Calculations on the point defect V_Zr^0 in ZrTa3Nb4 (space group P4/mmm, No. 123) (supercell size: 32 atoms, reference: pure elements) with SevenNet-l3i5 (machine-learned potential) yield a formation energy of 2.41 eV.

Calculations on Zn substituting for Au (3-fold site) in Sr2Au6Ge3 (space group P31m) (1 in 18) with HSE12s yield a density of states N(E) averaged over approximately EF ± 0.4 eV of 0.350 states/eV per atom.

Calculations on the point defect Se_S (next to 4 Ag and 2 Y) in CaYAgS3 (space group C2/m, No. 12) (on 1 of 18 sublattice sites) with SOGGA (remark: doubtful: this method may have relaxed the cell to another structure than the given one) yield a ΔE_sub of 0.29 eV.

Calculations on the point defect Br_S (site 2 of 4) in MnSb2S4 (space group P-1, No. 2) (on 1 of 16 sublattice sites) with r2SCAN+rVV10 (remark: not the ground state) yield a unit cell dimension a of 3.913 angstrom, a unit-cell edge length b of 6.508 angstrom, a unit-cell parameter c of 13.99 angstrom, an average distance from the dopant site to its 3 nearest neighbors of 2.919 angstrom and a relative change in mean atomic volume of 2.037 %.

With SevenNet-0 (machine-learned potential), we obtain for P substituting for N in Sr3NBi (space group P63/mmc) (1 in 6) a ΔE_sub of 0.16 eV.

Calculations on the (11-20) surface of Nb3VN4 (space group P3m1) (7.8 Å film) with r2SCAN yield a density of states N(E) averaged over approximately EF ± 0.2 eV of 0.386 states/eV per atom.

Calculations on IrCuAl2 (space group Fm-3m, No. 225) with r2SCAN yield a density of states N(E) averaged over approximately EF ± 0.4 eV of 0.359 states/eV per atom.

Calculations on KGaTe2 (space group I-42d) with LDA yield an atomic volume of 33.6 Å³/atom.

Calculations on the (010) facet of PdAu6In2 (space group C2/m, No. 12) (t_film = 4.1 Å) with r2SCAN (remark: doubtful: the cells may differ in a second way, such as a distortion that only some of them made, so their differences needn't come from the stated change) yield a vacuum work function of 4.50 eV.

With r2SCAN+rVV10, we obtain for Sn5PbSe8 (space group C2/m, No. 12) an atomic volume of 26.6 Å³/atom.

With SCAN, we obtain for the (001) facet of SrH4N2 (space group I41/amd, No. 141) (t_film = 13.6 Å) (remark: doubtful: it includes the strain energy of another functional's geometry) a specific surface energy of 0.41 J/m².

Calculations on Ni4Pt4Cu (space group I4/mmm, No. 139) with PBEsol yield an enthalpy of formation of -0.02 eV atom⁻¹.

Calculations on the point defect Sn_Ge^0 (site 3 of 4) in SnGeTe2 (space group Cm, No. 8) (supercell size: 48 atoms, reference: pure elements) with rev-vdW-DF2 (remark: doubtful: it includes the strain energy of another functional's geometry) yield a formation energy of -0.20 eV.

With r2SCAN, we obtain for the (100) surface of BaCrS2 (space group P4/nmm) (11.4 Å film) an avg. NN distance rNN of 2.581 angstrom, a film thickness (nucleus to nucleus) of 9.572 angstrom and a closest atom–atom distance of 2.376 angstrom.

Calculations on the (010) facet of ZrGeO4 (space group P21/c, No. 14) (t_film = 7.0 Å) with r2SCAN+rVV10 (remark: doubtful: it includes the strain energy of another functional's geometry) yield a specific surface energy of 1.49 J/m².

Calculations on the point defect Li_S^0 in Li2SO4 (space group Cmcm, No. 63) (supercell size: 42 atoms, reference: pure elements) with LDA (remark: doubtful: it includes the strain energy of another functional's geometry) yield a formation energy of 10.06 eV.

With r2SCAN, we obtain for the point defect V_Ag^0 (site 6 of 6) in Pt5Ag6 (space group Cm, No. 8) (33 atoms per supercell) a density of states N(E) averaged over approximately EF ± 0.4 eV of 0.525 states/eV per atom.

With HSE06, we obtain for TaNbMoP3 (space group Cm, No. 8) a density of states N(E) averaged over approximately EF ± 0.2 eV of 0.319 states/eV per atom.

Calculations on the (11-20) facet of LaY4Se5 (space group R-3m, No. 166) (t_film = 8.1 Å) with PBEsol yield a specific surface energy of 0.99 J/m².

With r2SCAN, we obtain for the point defect Al_Ge in TiGeO4 (space group Cmmm, No. 65) (on 1 of 4 sublattice sites) a ΔE_sub of -1.88 eV.

With PBEsol, we obtain for the (100) facet of UO3 (space group P212121, No. 19) (t_film = 7.8 Å) an E_vac − E_CBM of 5.70 eV.

Calculations on InGeTe3 (space group P21/m) with vdW-DF3-opt1 yield a density of states N(E) averaged over approximately EF ± 0.2 eV of 0.450 states/eV per atom.

With HSE06, we obtain for the (11-20) surface of SrHgPb (space group P63mc) (5.0 Å film) a computed minimum direct energy gap of 0.460 eV.

Calculations on a sheet of SnSe2 (space group R-3m) (2 layers) with PBEsol+D3(BJ) yield a valence band maximum below the vacuum level of 5.89 eV.

With LDA, we obtain for a neutral Ir vacancy (site 3 of 4) in ZrTa3Ir4Si4 (space group Pm) (24-atom cell) a density of states N(E) averaged over approximately EF ± 0.4 eV of 0.453 states/eV per atom.

Calculations on Tl2TiCl2Br4 (space group C2/m, No. 12) with HSE06 yield an electron band mass of 1.77 m0.

With PBEsol, we obtain for GaAlS3 (space group Pnma, No. 62) an enthalpy of formation of -0.93 eV atom⁻¹.

Calculations on NaRhS2 (space group P-3m1, No. 164) with AM05 yield an atomic volume of 17.7 Å³/atom.

With vdW-DF3-opt2, we obtain for the (0001) facet of Ta2Nb5 (space group R-3m, No. 166) (t_film = 13.3 Å) a vacuum work function of 4.12 eV.

Calculations on HfGa2-type TiAl2 with PBEsol yield a density of states N(E) averaged over approximately EF ± 0.4 eV of 0.457 states/eV per atom.

Calculations on the (11-20) surface of SrNiSi2 (space group R3m) (7.8 Å film) with r2SCAN yield an avg. NN distance rNN of 2.493 angstrom, a film thickness (nucleus to nucleus) of 6.465 angstrom and a closest atom–atom distance of 2.248 angstrom.

With HSE06, we obtain for the point defect V_Al^0 (site 3 of 3) in GaAl4B3P8 (space group Cm, No. 8) (32 atoms per supercell) (remark: doubtful: the cell, or its vacuum, may be too small for this result) a computed widest band gap in the vicinity of the Fermi level of 0.581 eV, a computed occupied-unoccupied gap of 0.299 eV, a total magnetization of the cell of 0.999 μ_B and a maximum atom-resolved spin moment of 0.310 μ_B.